First-principles data

Compound & Case & Theory & Remark & Result \\
\hline
aqueous Si-N acid hydrolysis of Si(OH)₃-N(SiH₃)₂ (SiN cluster model) with H₃O⁺ & explicit solvation by 3 further H2O, 1 mol dm⁻³ etchant, by an associative mechanism & DLPNO-CCSD(T)/CBS//B3LYP-D4 plus ωB97M-V/SMD solvation & this method missed its lab check & complexation free energy at 25 °C (reactant complex minus separated reactants) 32.9 kJ mol⁻¹; activation free energy from the separated reactants to the first transition state (Si–O bond formation) at 25 °C 71.6 kJ mol⁻¹; free energy ΔG of the reaction intermediate referenced to infinitely separated reactants (adduct, 25 °C) 55.2 kJ mol⁻¹; free-energy change from the separated reactants to the second transition state (Si–N bond scission accompanied by hydrogen transfer) at 25 °C 63.2 kJ mol⁻¹; Gibbs energy ΔG of the post-reactive complex relative to the reactants at infinite separation (25 °C) 4.4 kJ mol⁻¹ \\
the aqueous cleavage of the Al-O bond of Al(OH)2(H2O)-OSi(OH)3 (a cluster model of a silicate of Al) by HF2⁻ with NH4⁺ & 3 further explicit waters, etchant at 1 mol/L, its parts already together, a path on which the metal first binds the new group & B3LYP-D4/C-PCM & this method missed its lab check; the metal has fewer neighbors than in many solids, so may react far more easily than its film; the metal may hold too few waters; ωB97M-V's barriers on metals are below measured ones; forms with a further bridge, which can be much lower, were left out & ΔG(lower → upper point) at T = 25 °C using the barrier-determining pair from ωB97M-V 61.4 kJ mol⁻¹ \\
gas-phase reaction InEt2(hmds) → InHEt(hmds) + C2H4 & hmds: bis(trimethylsilyl)amido & ωB97M-V//PBE0-D3(BJ) & not checked against measurements & single-step enthalpy barrier at 298 K 177.8 kJ mol⁻¹; Gibbs free energy of activation at 298 K and 1 bar (one step) 182 kJ mol⁻¹; Gibbs free energy of activation at 500 K and 1 bar (one step) 183 kJ mol⁻¹; Gibbs free energy of activation at 700 K and 1 bar (one step) 185 kJ mol⁻¹ \\
tungsten at the Σ5 [001](310) symmetrical tilt grain boundary in fcc copper & dopant on Cu site, 1.24 dopant atoms/nm² & r2SCAN meta-GGA & - & d_min(W-Cu) 2.63 Å; tungsten solute charge by Bader partitioning 0.66 e; change in grain boundary normal expansion with respect to the clean boundary 0.03 Å \\
3.0×10²¹ cm⁻³ In-doped SiC (polytype 4H, P63mc, C-site dopant fraction 6.25%) & ordered neutral h-site dopants, 4 Si neighbors, undoped-host lattice (r2SCAN), site sym. 3m, w/o SOC & LAK on r2SCAN geometries & not checked against measurements; another form is close in energy, and other methods may prefer it; one dopant per cell can't show mixed charge states & free carriers per dopant in the host bands 0.00 \\
the reaction HCOOH* → HCO* + OH* on Ru(0001) precovered with 1.3 (EtCp) per nm² & 1.59 nm² cell & RPBE//rev-vdW-DF2 & not checked against measurements; an adsorbed state may be short-lived & reaction energy with each species adsorbed separately -0.16 eV \\
diamond (Fd-3m) with B on 1.56% of the C sites (2.8×10²¹ cm⁻³) & periodic array of neutral dopants, at the undoped r2SCAN lattice, no spin-orbit coupling & r2SCAN meta-GGA & not checked against measurements & number of valence-band holes per acceptor 1 \\
wurtzite-structure Al₀.₆₇Sc₀.₃₃N with 16.7% of its cation sites occupied by Gd & 0 GPa, one Al₂₄Sc₁₆Gd₈N₄₈ quasirandom supercell, spatially uniform +P to −P switching through P6_3/mmc & r2SCAN+rVV10 & not checked against measurements & energy barrier for polarization reversal 111.9 meV per formula unit; energy of the polarization-reversed state with respect to the starting state, for a fixed dopant arrangement -0.6 meV per formula unit \\